First-principles data

Formula & Space group & Case & Theory & Remark & Result & experimental value \\
\hline
rhombohedral YOF & R-3m & interstitial W & HSE & further charges may be stable & triple donor level (3+/2+) above E_v 2.57 eV; triple donor level (3+/2+) below E_c 4.07 eV; double donor level (2+/+) above E_v 4.54 eV; double donor level (2+/+) below E_c 2.10 eV; donor level (+/0) above E_v 5.52 eV; donor level (+/0) below E_c 1.12 eV & - \\
tungsten & - & vacancy-mediated Zr diffusion on the W sublattice & r²SCAN & - & three-dimensional migration energy 1.94 eV; peak energy of the highest guest-atom jump 0.93 eV; diffusion activation energy 5.36 eV; vacancy formation energy (E_vf) 3.67 eV; solute-vacancy binding energy (positive = attractive) 0.26 eV & W (Im-3m): activation energy of diffusion 3.3 eV (for Zr) \\